{"formula": "Sn3Ge2", "sg": "F222", "case": "Sb substituting for Sn (site 2 of 3), 1 in 18", "xc": "r2SCAN+SOC", "remark": "doubtful: it includes the strain energy of another functional's geometry", "substitution energy [eV]": 0.54}
{"formula": "beta-HfMo₂O₈", "case": "Ta substitutional on Hf (Ta_Hf), 1 out of 4", "xc": "DFT-LDA", "remark": "doubtful: it includes the strain energy of another functional's geometry", "substitution energy [eV]": 2.45}
{"formula": "Ag₂CuS₄Sb", "sg": "I-42m", "case": "I substitutional on S (I_S), 1 out of 16", "xc": "DFT-LDA", "remark": "doubtful: it includes the strain energy of another functional's geometry", "substitution energy [eV]": -0.06}
{"formula": "double perovskite Sr2AlTaO6", "sg": "Fm-3m", "case": "Ga substituting for Al, 1 in 4", "xc": "PET-OMat-S (machine-learned potential)", "substitution energy [eV]": 3.27}
{"formula": "GeH₃K", "sg": "Pm", "case": "Sn substitutional on Ge (Sn_Ge), 1 out of 6", "xc": "HSE06 hybrid DFT", "substitution energy [eV]": 0.40}
{"formula": "B₂KO₆Sb", "sg": "R-3", "case": "Mo substitutional on Sb (Mo_Sb), 1 out of 4", "xc": "HSE06 hybrid DFT", "remark": "doubtful: two programs disagree under PBEsol", "substitution energy [eV]": -1.06}
{"formula": "double perovskite Ba₂NbO₆Yb", "case": "N substitutional on O (N_O), 1 out of 18", "xc": "r2SCAN meta-GGA", "substitution energy [eV]": 5.63}
{"formula": "IrO₄Ru", "sg": "Cmmm", "case": "N substitutional on O (N_O) (next to 2 Ir and 1 Ru), 1 out of 16", "xc": "HSE06 hybrid DFT", "substitution energy [eV]": 2.23}
{"formula": "Rh₆TaV", "sg": "P4/mmm", "case": "Hf substitutional on Ta (Hf_Ta), 1 out of 4", "xc": "r2SCAN+D3(BJ)-ATM", "substitution energy [eV]": -0.63}
{"formula": "β′-Mg₉Si₅", "case": "Cd substitutional on Mg (Cd_Mg) (4-fold site), 1 out of 18", "xc": "r2SCAN+SOC", "remark": "doubtful: it includes the strain energy of another functional's geometry", "substitution energy [eV]": 0.44}
{"formula": "Fe6Co5Pt", "sg": "P-3m1", "case": "Ni substituting for Fe (next to 8 Co and 6 Fe), 1 in 18", "xc": "PET-OMat-S (machine-learned potential)", "substitution energy [eV]": 0.16}
{"formula": "AsRh₆Sb₃Sr", "sg": "P-6m2", "case": "Ni substitutional on Rh (Ni_Rh) (11-fold site), 1 out of 18", "xc": "DFT-LDA", "remark": "doubtful: it includes the strain energy of another functional's geometry", "substitution energy [eV]": 0.66}
{"formula": "Ag₂ClF₂", "sg": "Fddd", "case": "Br substitutional on Cl (Br_Cl), 1 out of 6", "xc": "SOGGA", "remark": "doubtful: it includes the strain energy of another functional's geometry", "substitution energy [eV]": 0.08}
{"formula": "Ga4Al4Te3Se5", "sg": "P3m1", "case": "P substituting for Se (site 2 of 5), 1 in 20", "xc": "r2SCAN+D3(BJ)", "substitution energy [eV]": 1.61}
{"formula": "Ni₄RuTa", "sg": "F-43m", "case": "Rh substitutional on Ru (Rh_Ru), 1 out of 4", "xc": "PET-OMat-S (machine-learned potential)", "substitution energy [eV]": -0.62}
{"formula": "CaO₃Sn", "sg": "R-3", "case": "Nb substitutional on Sn (Nb_Sn), 1 out of 8", "xc": "mBEEF", "remark": "doubtful: it includes the strain energy of another functional's geometry", "substitution energy [eV]": -2.32}